First-principles data

Compound, Symmetry, System, Functional, Result
alpha-aluminium oxide, "R-3c, rhombohedral", "substitutional carbon on the oxygen site complexed with substitutional fluorine on the oxygen site (C(O)–F(O)), charge 0, spin 1/2, about C1 symmetry", r²SCAN on HSE06 geometries, net spin on all the Al atoms 0.10 electrons; net spin on all the C atoms 0.74 electrons; net spin on all the F atoms 0.00 electrons; net spin on all the O atoms 0.17 electrons
wurtzite aluminum nitride, "P63mc, hexagonal", "substitutional antimony on the nitrogen site (Sb(N)), charge +2, spin 1, about Cs symmetry", r²SCAN on HSE06 geometries, net spin on all the Al atoms 0.34 electrons; net spin on all the N atoms 0.81 electrons; net spin on all the Sb atoms 0.85 electrons